{"compound": "CeIr2Ge2", "space_group": "P4/nmm", "method": "LDA", "remark": "the magnetic order is undecided", "net magnetization [μB per atom]": 0.0}